| compound | space group | case | theory | remark | result |
|---|---|---|---|---|---|
| Ag2Au3Sn | C2, #5 | - | TPSS | - | reflectance at 589 nm 73.77 %; refractive index at 589 nm 1.563; extinction coefficient at 589 nm 4.155; refractive index at 193 nm 1.325; extinction coefficient at 193 nm 1.636 |
| BaIrO3 | P63mc, #186 | - | r²SCAN | - | reflectance at 589 nm 12.42 %; refractive index at 589 nm 2.087; extinction coefficient at 589 nm 0.047; refractive index at 193 nm 1.844 |
| L12-ordered AgCu3 | - | neutral V_Ag center, periodic cell with 32 atoms | r²SCAN | - | reflectance at 589 nm 67.53 %; refractive index at 589 nm 1.096; extinction coefficient at 589 nm 3.018; refractive index at 193 nm 0.987; extinction coefficient at 193 nm 1.413 |
| Pt4Sc2Zn3 | C2/m, #12 | - | SCAN+rVV10 | - | reflectance at 589 nm 54.49 %; refractive index at 589 nm 3.138; extinction coefficient at 589 nm 3.234; refractive index at 193 nm 1.567; extinction coefficient at 193 nm 2.130 |
| Ag5Sn | C2/m, #12 | - | TPSS | - | reflectance at 589 nm 74.73 %; refractive index at 589 nm 1.488; extinction coefficient at 589 nm 4.167; refractive index at 193 nm 1.070; extinction coefficient at 193 nm 1.456 |
| Sc3CuZnCd2Si2 | Amm2 | - | r²SCAN | - | reflectance at 589 nm 52.98 %; refractive index at 589 nm 4.027; extinction coefficient at 589 nm 2.998; refractive index at 193 nm 1.163; extinction coefficient at 193 nm 2.415 |
| Ca2IrO6Ru | C2/m, #12 | - | rMS-RPBEl | - | reflectance at 589 nm 19.39 %; refractive index at 589 nm 2.547; extinction coefficient at 589 nm 0.242; refractive index at 193 nm 2.151; extinction coefficient at 193 nm 1.518 |
| ordered VSe0.5S0.5 | Pmc21, #26 | - | r²SCAN | - | reflectance at 589 nm 48.77 %; refractive index at 589 nm 3.327; refractive index at 193 nm 2.018; extinction coefficient at 193 nm 2.245 |
| PbSeSnTe | I-4m2, #119 | - | optB88-vdW | - | reflectance at 589 nm 68.79 %; refractive index at 589 nm 4.819; extinction coefficient at 589 nm 5.282; refractive index at 193 nm 1.366; extinction coefficient at 193 nm 1.456 |
| KIn2ClBr2 | I4/mmm | Sr substituting for K, 1 in 5 | r²SCAN | - | reflectance at 589 nm 14.26 %; refractive index at 589 nm 2.211; extinction coefficient at 589 nm 0.070; refractive index at 193 nm 1.553; extinction coefficient at 193 nm 1.176 |
| RuAl2 | I4/mmm | Pd substituting for Al, 1 in 18 | MVS | - | reflectance at 589 nm 40.78 %; refractive index at 589 nm 4.035; extinction coefficient at 589 nm 1.380; refractive index at 193 nm 2.290; extinction coefficient at 193 nm 2.323 |
| Pt3AuB4 | C222 | - | GGA-PBEsol | - | reflectance at 589 nm 39.97 %; refractive index at 589 nm 2.972; extinction coefficient at 589 nm 2.007; refractive index at 193 nm 1.620; extinction coefficient at 193 nm 1.889 |
| O8Sr3Ta2 | R-3m, #166 | - | G0W0+BSE | - | reflectance at 589 nm 9.504 %; refractive index at 589 nm 1.891 |
| Al3As2P | I-4m2, #119 | neutral P_i center, periodic cell with 30 atoms | GGA-PBEsol | doubtful | reflectance at 589 nm 34.56 %; refractive index at 589 nm 3.800; extinction coefficient at 589 nm 0.432; refractive index at 193 nm 1.141; extinction coefficient at 193 nm 2.640 |
| Al3Ni2PdZr3 | P-62m, #189 | - | r²SCAN | - | reflectance at 589 nm 59.09 %; refractive index at 589 nm 3.757; extinction coefficient at 589 nm 3.755; refractive index at 193 nm 1.314; extinction coefficient at 193 nm 1.826 |
| Pb2HfZrO6 | R-3 | - | HSE06+BSE | - | reflectance at 589 nm 21.04 %; refractive index at 589 nm 2.695 |